compound	symmetry	functional	bulk modulus B [GPa]
Mg1 O4 Sb2	#135	r2SCAN	57